ZrSnS4 in P2/m
functional: PBE+D3(BJ)
lattice constant a: 5.725 Å
cell parameter along the b axis: 3.642 Å
lattice constant c: 6.409 Å
lattice angle β of the conventional cell: 91.97 degrees